Computed values

[r2SCAN+rVV10 shifted to the HSE06 gap] C4H6ClN3O4 (space group P21/c): n (λ = 589 nm, E at 30° to a) = 1.69, real part of the refractive index for E ∥ b at 589 nm = 1.72, refractive index at 589 nm at 12° to the c axis = 1.82
[r2SCAN] Pd2BiAs (space group P21/c): ΔH_f = -0.30 eV/atom
[r2SCAN] SrCa4O5 (space group C2/m): stiffness matrix element C46 = -3.4 GPa
[r2SCAN] NbVIr2Ge2 (space group Pm): Nb 4d electron count per atom (filled states) = 4.1, niobium 4d band centre (filled states only, valence band top at zero) = -2.55 eV, V 3d electron count per atom (filled states) = 3.8, vanadium 3d band centre (filled states only, valence band top at zero) = -1.70 eV, Ir 5d electron count per atom (filled states) = 7.9, iridium 5d band centre (filled states only, valence band top at zero) = -3.37 eV
[r2SCAN] Ti4Ta2Nb2W (space group P-1): real part of the dielectric function at 633 nm = -4.3, absorptive part ε_2 of the complex permittivity for 633 nm light = 14
[r2SCAN+U] beta-LiFePO4: ⟨q_Bader⟩(Li) = 0.91 e, ⟨q_Bader⟩(Fe) = 1.54 e, ⟨q_Bader⟩(P) = 3.87 e, ⟨q_Bader⟩(O) = -1.58 e
[r2SCAN] Ba2Pt3Ga5 (space group Ibam): mean Bader basin volume V_Bader of Ba = 24.1 Å3, mean Bader basin volume V_Bader of Pt = 25.8 Å3, mean Bader basin volume V_Bader of Ga = 17.0 Å3
[r2SCAN+rVV10] ordered Ba3PBr1.5Cl0.5 (space group C2/m): Cl 3p electron count per atom (filled states) = 5.8, band center ε_3p − E_F of occupied Cl states = -6.95 eV